Computed values

[r2SCAN meta-GGA] cubic Cu₄MgCa (111) (F-43m): specific surface energy = 1.11 J/m²